First-principles data

silver metasilicate (Ag2SiO3) (P212121) (temperature: 300) was studied in Boltzmann equation in r²SCAN, where its r2SCAN BTE lattice thermal conductivity at 300 K, averaged over x, y and z equals 0.95 W/m·K, its r2SCAN BTE phonon thermal conductivity κph in the direction of poorest heat conduction at 300 K equals 0.70 W/m·K, its κL anisotropy (max/min) at 300 K from the r²SCAN phonon BTE equals 1.66, its mode-averaged phonon linewidth normalized by frequency at 300 K with the r2SCAN meta-GGA equals 4.7 % and its r2SCAN coherence fraction κC/(κP + κC) at 300 K equals 57 %.

NbZn2LaN4 (I-42m) was studied in r2SCAN, where its cell volume per atom equals 13.6 Å³/atom.